Calculated properties

| Crystal | System | Theory | Remark | Result |
|---|---|---|---|---|
| a-HfO2 with an OH site density of 6.7 sites/nm² | reaction O-H* + MoCl5 → O-MoCl4* + HCl at a full inhibitor layer of 3-hexyne (bound by hexyne + H* → C6H11*; 2.5 per nm²), less one molecule per cell,, 1.19 nm² slab cell, gas phase at 10 Pa | transition-state theory on HSE06-D3(BJ)//r²SCAN+rVV10 | not checked against measurements; from a constrained structure, not a true saddle; one patch of a glass that a learned potential made; the true top may be higher; with estimated vibrations | Arrhenius activation energy at 400 °C, relative to the adsorbed state 0.52 eV; base-10 logarithm of the unimolecular rate constant from the adsorbed state in s⁻¹ at 400 °C 9.0; base-10 logarithm of the reactive sticking coefficient, 400 °C 0.0 |
| amorphous In-Ga-Zn-O (In:Ga:Zn = 10:1:1) | In atom (bonded to 6 O; 3.96 Å from the defect) at an O vacancy holding one H (charge -1; as H on metal; the missing O was bonded to 2 In and 1 Ga; nearest metals Ga at 2.0 Å, In at 2.7 Å, In at 3.0 Å, In at 3.1 Å and In at 3.4 Å) | DFT-r2SCAN | such values missed their lab check, which had only other elements; a learned potential made the glass; it may ionize in a larger cell; metals trap two of the electrons, and in HSE06 such forms are almost never as stable as charge +1; includes a lasting rearrangement of the glass | ¹¹⁵In quadrupole coupling C_Q (eQV_zz/h) 157 MHz; ηQ 0.78 |
| Si DB with N_2O backbonding near the Si4O5N2/Si(001) interface | 4.1 Å into the amorphous Si4O5N2 from interface 1, total charge 0, reaction: Si-H + HF → Si-F + H2 | DFT-r2SCAN | one path at one site in one model; an end point may not be fully relaxed; not checked against measurements | EIS − [E(neutral passivated site) + E(HF, gas)] -0.37 eV; ΔE_rxn (separated reactants → separated products) -1.30 eV |
| OH- and NH-terminated β-Si3N4(0001) (6.0 OH/nm², 6.0 NH/nm²) | Hf(NO3)4 adsorbed, in-plane cell area 1.50 nm² | transition-state theory on r²SCAN+rVV10 | not checked against measurements; includes a surface proton's move; the slab has a lower form | Arrhenius activation energy of molecular desorption at 250 °C 1.73 eV; log10 of the frequency factor for molecular desorption in s⁻¹ at 250 °C 19.2; lg(k_des/s⁻¹), molecular desorption, T = 150 °C -1.5; lg(k_des/s⁻¹), molecular desorption, T = 250 °C 2.5; lg(k_des/s⁻¹), molecular desorption, T = 350 °C 5.2; lg(k_des/s⁻¹), molecular desorption, T = 450 °C 7.1 |